Computed values

rhombohedral KNbO3 (+1.5% axial strain in the [11-20] direction) was studied in DD-r²SCANH, where its theoretical smallest direct gap equals 5.002 eV.
Within DFT (r2SCAN), A15 V3Ir (Pm-3n) (+2.4% biaxial strain in the (111) plane) is found to have a lowest Γ-point phonon frequency excluding acoustic modes (imaginary reported as negative) of 131.5 1/cm.
CsKRbIrH6 (F-43m) was studied in DFT-PBEsol, where its orientationally averaged electronic relative permittivity ε_r,∞ equals 3.639, its long-wavelength refractive index n_∞ averaged over polarisation directions equals 1.908 and its birefringence (n_e − n_o) equals 0.000.
CdZn5S4Se2 (P3m1) was studied in DFT-PBEsol, where its theoretical smallest direct gap equals 0.768 eV.
SrCO3 (C2/m) was studied in hybrid DFT (HSE06), where its mass density equals 3.597 g/cm³, its average nearest-neighbor distance ⟨d_NN⟩ equals 1.523 angstrom, its lattice parameter a equals 6.977 angstrom, its b equals 5.131 angstrom, its lattice parameter c equals 8.293 angstrom and its conventional unit cell angle β equals 113.3 °. In the lab, SrCO3 (strontianite, Pnma) shows a density of 3.8 g/cm³.
Within DFT (r2SCAN), Li2SnGeSe3S (Cm) ((100)-plane biaxial strain: +0.8%) is found to have a strain energy per atom of 0.687 meV/atom and a mean biaxial stress (tension positive) of 0.565 GPa.
Within SCAN, HfTiNiW3 (R3m) (remark: doubtful: it includes the strain energy of another functional's geometry) is found to have a mixing enthalpy with respect to F-43m HfTiNi4 and F-43m HfTiW4 of 122.3 meV/atom.
Within hybrid DFT (HSE06), La4Cu2LiZnSi4 (Imm2) is found to have an average DOS within approximately ±0.4 eV of the Fermi level of 0.416 states/eV per atom.
Within MEAM (force field), Si5C (P-6m2) (-1% axial strain in the [1-100] direction) (remark: without LO-TO splitting) is found to have a highest Γ-point phonon frequency of 854 1/cm.
RbHS (Cmcm) (pressure: 3 GPa, input cell: Cmcm) was studied in DFT (r2SCAN), where its lattice parameter a equals 4.966 angstrom, its b equals 6.139 angstrom, its lattice parameter c equals 8.488 angstrom, its mass density equals 3.043 g/cm³, its average nearest-neighbor distance ⟨d_NN⟩ equals 1.934 angstrom and its minimum distance from Rb to any other atom equals 3.114 angstrom.
AgAuCuSbTe4 (P222) was studied in hybrid DFT (HSE06), where its lowest Γ-point phonon frequency excluding acoustic modes (imaginary reported as negative) equals -30.52 1/cm.
Within DFT (r2SCAN), ZnSi (P21/m) is found to have an avg. NN distance at the Zn site (6 neighbors) of 2.607 angstrom.
Li3LuAs2 (C2/m) was studied in DFT-PBEsol, where its maximum phonon frequency at Γ (simulation cell) equals 475.4 1/cm.
Within DFT (r2SCAN), IrRu3 (P63/mmc) is found to have a mass density of 14.99 g/cm³, an average nearest-neighbor distance ⟨d_NN⟩ of 2.655 angstrom, a lattice parameter a of 5.435 angstrom, a lattice parameter c of 4.289 angstrom, an avg. distance from Ru to its 12 NNs of 2.687 angstrom and an avg. distance from Ir to its 12 NNs of 2.690 angstrom.
Within DFT (LDA), CdHg2Zn2Te5 (R3m) (remark: doubtful: it includes the strain energy of another functional's geometry) is found to have a ΔE_f of -0.25 eV per atom.
Within DFT (r2SCAN), CrCu5 (P4/mmm) (remark: not the ground state; doubtful) is found to have a lowest Γ-point phonon frequency excluding acoustic modes (imaginary reported as negative) of 90.47 1/cm.